Simulation summary

| compound | space group | case | functional | remark | result |
|---|---|---|---|---|---|
| hexagonal gallium(III) nitride | - | manganese atom occupying a gallium lattice site, minimum-energy configuration at every charge state | DFT (r2SCAN) | not checked against measurements | lowest of the three principal elastic dipole components, charge -1, Fermi level pinned to the VBM (positive = lattice dilation) 3.8 eV; elastic dipole P_mid (intermediate eigenvalue, positive for outward expansion of the crystal), charge -1, EF = VBM 3.8 eV; largest eigenvalue of the defect force-dipole tensor at charge -1, with the Fermi level at the valence band edge (positive when the defect expands the lattice) 6.7 eV |
| beta-silicon nitride | P63/m | vacancy-oxygen pair (V_Si–O_i), minimum-energy configuration at every charge state | DFT (r2SCAN) | the supercell may bias an open shell's anisotropy; not checked against measurements | lowest of the three principal elastic dipole components, charge -3, Fermi level pinned to the VBM (positive = lattice dilation) 7.0 eV; elastic dipole P_mid (intermediate eigenvalue, positive for outward expansion of the crystal), charge -3, EF = VBM 13.5 eV; largest eigenvalue of the defect force-dipole tensor at charge -3, with the Fermi level at the valence band edge (positive when the defect expands the lattice) 17.5 eV |
| IGZO | P2/m | nitrogen-tungsten pair (N_O–W_In), ordered cations, ground-state configuration in each charge state | hybrid DFT (HSE06) | not checked against measurements | lowest of the three principal elastic dipole components, charge +2, Fermi level pinned to the VBM (positive = lattice dilation) -5.9 eV; elastic dipole P_mid (intermediate eigenvalue, positive for outward expansion of the crystal), charge +2, EF = VBM -1.0 eV; largest eigenvalue of the defect force-dipole tensor at charge +2, with the Fermi level at the valence band edge (positive when the defect expands the lattice) 13.2 eV |
| monoclinic HfO2 | P21/c | Co on Hf's site, in its lowest form at each charge | DD-r²SCAN | the supercell may bias an open shell's anisotropy; not checked against measurements | lowest of the three principal elastic dipole components, charge -2, Fermi level pinned to the VBM (positive = lattice dilation) -1.9 eV; elastic dipole P_mid (intermediate eigenvalue, positive for outward expansion of the crystal), charge -2, EF = VBM 1.2 eV; largest eigenvalue of the defect force-dipole tensor at charge -2, with the Fermi level at the valence band edge (positive when the defect expands the lattice) 9.0 eV |
| rutile stannic oxide | - | vacancy-hydrogen pair (V_O–H_i), minimum-energy configuration at every charge state | hybrid DFT (HSE06) | the pair may not be bound; not checked against measurements | lowest of the three principal elastic dipole components, charge +3, Fermi level pinned to the VBM (positive = lattice dilation) -0.8 eV; elastic dipole P_mid (intermediate eigenvalue, positive for outward expansion of the crystal), charge +3, EF = VBM 8.4 eV; largest eigenvalue of the defect force-dipole tensor at charge +3, with the Fermi level at the valence band edge (positive when the defect expands the lattice) 11.3 eV |
| diamond cubic silicon | - | substitutional oxygen impurity, minimum-energy configuration at every charge state | DD-r²SCAN | - | lowest eigenvalue of the elastic dipole tensor in charge state 0 (positive for lattice expansion) -15.1 eV; P2 (q = 0), elastic dipole tensor eigenvalue with P1 ≤ P2 ≤ P3 (positive for expansion) -14.9 eV; highest principal component of the elastic dipole tensor, P_max (charge state 0, positive for expansion of the host) 3.7 eV |
| 4H-silicon carbide | P63mc | cobalt atom occupying a silicon lattice site, minimum-energy configuration at every charge state | DFT (r2SCAN) | not checked against measurements | lowest of the three principal elastic dipole components, charge -2, Fermi level pinned to the VBM (positive = lattice dilation) 3.5 eV; elastic dipole P_mid (intermediate eigenvalue, positive for outward expansion of the crystal), charge -2, EF = VBM 3.5 eV; largest eigenvalue of the defect force-dipole tensor at charge -2, with the Fermi level at the valence band edge (positive when the defect expands the lattice) 12.2 eV |
| β-gallium(III) oxide | C2/m | nitrogen atom occupying an oxygen lattice site, minimum-energy configuration at every charge state | DFT (r2SCAN) | the supercell may bias an open shell's anisotropy; not checked against measurements | lowest eigenvalue of the elastic dipole tensor in charge state 0 (positive for lattice expansion) 0.0 eV; P2 (q = 0), elastic dipole tensor eigenvalue with P1 ≤ P2 ≤ P3 (positive for expansion) 2.9 eV; highest principal component of the elastic dipole tensor, P_max (charge state 0, positive for expansion of the host) 3.7 eV |
| 2H-aluminum nitride | - | arsenic atom occupying a nitrogen lattice site, minimum-energy configuration at every charge state | hybrid DFT (HSE06) | not checked against measurements | lowest of the three principal elastic dipole components, charge +1, Fermi level pinned to the VBM (positive = lattice dilation) 20.8 eV; elastic dipole P_mid (intermediate eigenvalue, positive for outward expansion of the crystal), charge +1, EF = VBM 22.3 eV; largest eigenvalue of the defect force-dipole tensor at charge +1, with the Fermi level at the valence band edge (positive when the defect expands the lattice) 22.3 eV |
| α-Al2O3 | R-3c | Cd on Al's site, in its lowest form at each charge | DFT (r2SCAN) | not checked against measurements | lowest of the three principal elastic dipole components, charge -1, Fermi level pinned to the VBM (positive = lattice dilation) 10.1 eV; elastic dipole P_mid (intermediate eigenvalue, positive for outward expansion of the crystal), charge -1, EF = VBM 24.9 eV; largest eigenvalue of the defect force-dipole tensor at charge -1, with the Fermi level at the valence band edge (positive when the defect expands the lattice) 24.9 eV |
| bixbyite In2O3 | Ia-3 | vacancy of In next to a vacancy of O, in its lowest form at each charge | DD-r²SCAN | not checked against measurements | lowest of the three principal elastic dipole components, charge -1, Fermi level pinned to the VBM (positive = lattice dilation) -0.5 eV; elastic dipole P_mid (intermediate eigenvalue, positive for outward expansion of the crystal), charge -1, EF = VBM 6.5 eV; largest eigenvalue of the defect force-dipole tensor at charge -1, with the Fermi level at the valence band edge (positive when the defect expands the lattice) 7.6 eV |
| diamond-cubic germanium | - | boron-fluorine pair (B_Ge–F_i), minimum-energy configuration at every charge state | hybrid DFT (HSE06) | - | lowest eigenvalue of the elastic dipole tensor in charge state 0 (positive for lattice expansion) -5.5 eV; P2 (q = 0), elastic dipole tensor eigenvalue with P1 ≤ P2 ≤ P3 (positive for expansion) -5.5 eV; highest principal component of the elastic dipole tensor, P_max (charge state 0, positive for expansion of the host) 7.7 eV |
| monoclinic zirconium dioxide | - | rhodium atom occupying a zirconium lattice site, minimum-energy configuration at every charge state | DFT (r2SCAN) | not checked against measurements | lowest of the three principal elastic dipole components, charge -3, Fermi level pinned to the VBM (positive = lattice dilation) -1.4 eV; elastic dipole P_mid (intermediate eigenvalue, positive for outward expansion of the crystal), charge -3, EF = VBM 10.2 eV; largest eigenvalue of the defect force-dipole tensor at charge -3, with the Fermi level at the valence band edge (positive when the defect expands the lattice) 16.9 eV |
| hexagonal lanthana | P-3m1 | aluminum-vacancy pair (Al_La–V_O), minimum-energy configuration at every charge state | DD-r²SCAN | not checked against measurements | lowest of the three principal elastic dipole components, charge +2, Fermi level pinned to the VBM (positive = lattice dilation) -13.3 eV; elastic dipole P_mid (intermediate eigenvalue, positive for outward expansion of the crystal), charge +2, EF = VBM -9.4 eV; largest eigenvalue of the defect force-dipole tensor at charge +2, with the Fermi level at the valence band edge (positive when the defect expands the lattice) 4.3 eV |
| B1 magnesia | - | nitrogen-vacancy pair (N_O–V_O), in the energetically most favorable arrangement on its migration route | DFT (PBEsol) | a rival form or path lies close; not checked against measurements | lowest of the three principal elastic dipole components, charge +1, Fermi level pinned to the VBM (positive = lattice dilation) 5.1 eV; elastic dipole P_mid (intermediate eigenvalue, positive for outward expansion of the crystal), charge +1, EF = VBM 8.1 eV; largest eigenvalue of the defect force-dipole tensor at charge +1, with the Fermi level at the valence band edge (positive when the defect expands the lattice) 8.5 eV |
| α-quartz silicon dioxide | P3221 | yttrium atom occupying a silicon lattice site, minimum-energy configuration at every charge state | HSEsol | the supercell may bias an open shell's anisotropy; not checked against measurements | lowest eigenvalue of the elastic dipole tensor in charge state 0 (positive for lattice expansion) -4.0 eV; P2 (q = 0), elastic dipole tensor eigenvalue with P1 ≤ P2 ≤ P3 (positive for expansion) 2.9 eV; highest principal component of the elastic dipole tensor, P_max (charge state 0, positive for expansion of the host) 12.7 eV |
| sinoite (disilicon dinitride oxide) | - | fluorine-vacancy pair (F_O–V_N), minimum-energy configuration at every charge state | DD-r²SCAN | the supercell may bias an open shell's anisotropy; not checked against measurements | lowest of the three principal elastic dipole components, charge -1, Fermi level pinned to the VBM (positive = lattice dilation) -16.8 eV; elastic dipole P_mid (intermediate eigenvalue, positive for outward expansion of the crystal), charge -1, EF = VBM -1.1 eV; largest eigenvalue of the defect force-dipole tensor at charge -1, with the Fermi level at the valence band edge (positive when the defect expands the lattice) 5.2 eV |
| C | Fd-3m | interstitial Co, in the lowest form on its migration path | DFT (r2SCAN) | a rival form or path lies close; this method missed its lab check | lowest eigenvalue of the elastic dipole tensor in charge state 0 (positive for lattice expansion) 21.5 eV; P2 (q = 0), elastic dipole tensor eigenvalue with P1 ≤ P2 ≤ P3 (positive for expansion) 58.1 eV; highest principal component of the elastic dipole tensor, P_max (charge state 0, positive for expansion of the host) 58.1 eV |
| ordered Hf0.5Zr0.5O2 | Pc | carbon-fluorine pair (C_O–F_O), chemically ordered alloy, most stable configuration at every charge state | DFT (r2SCAN) | not checked against measurements | lowest of the three principal elastic dipole components, charge +1, Fermi level pinned to the VBM (positive = lattice dilation) 3.7 eV; elastic dipole P_mid (intermediate eigenvalue, positive for outward expansion of the crystal), charge +1, EF = VBM 10.9 eV; largest eigenvalue of the defect force-dipole tensor at charge +1, with the Fermi level at the valence band edge (positive when the defect expands the lattice) 15.1 eV |
| L12 scandium trialuminide | - | rhenium atom occupying an aluminum lattice site | DFT (PBEsol) | not checked against measurements | lowest principal elastic dipole moment (positive sign: defect expands the lattice) -1.6 eV; intermediate eigenvalue of the elastic dipole tensor (positive for lattice expansion) -1.6 eV; largest eigenvalue of the defect force-dipole tensor (positive when the defect expands the lattice) 0.8 eV |
| alpha-quartz germania | P3121 | aluminum atom occupying a germanium lattice site, minimum-energy configuration at every charge state | DD-r²SCAN | not checked against measurements | lowest of the three principal elastic dipole components, charge -1, Fermi level pinned to the VBM (positive = lattice dilation) 0.1 eV; elastic dipole P_mid (intermediate eigenvalue, positive for outward expansion of the crystal), charge -1, EF = VBM 0.3 eV; largest eigenvalue of the defect force-dipole tensor at charge -1, with the Fermi level at the valence band edge (positive when the defect expands the lattice) 1.5 eV |